- ZnFeO(PO₄) (space group Cc, #9): PBEsol+DMFT at 600 K with no U on the anions photon energy at α = 5 × 10⁴ cm⁻¹ for an insulator in DMFT 4.6 eV, DMFT absorption coefficient at 633 nm 0.0 per μm, R(633 nm) from DMFT 9 %, calculated paramagnetic bandgap E_g in the dynamical mean-field theory optics calculation 2.1 eV, DMFT solar absorptance of a 200 nm film 2 %
- Nb₂VO₄ (space group Pbcn, #60): r2SCAN+DMFT at 600 K with no U on the anions photon energy at α = 5 × 10⁴ cm⁻¹ for an insulator in DMFT 1.7 eV, solar-weighted absorptance of the 200-nm-thick insulator film from dynamical mean-field theory 49 %, DMFT absorption coefficient at 633 nm 10.5 per μm, R(633 nm) from DMFT 31 %, calculated paramagnetic bandgap E_g in the dynamical mean-field theory optics calculation 1.6 eV